Computed values

We ran r2SCAN+D3(BJ) on Sn$_{2}$CdS$_{3}$ (Cmmm) (ordered, space group Cmmm) and found that its V/N is 22.6 Å^3/atom.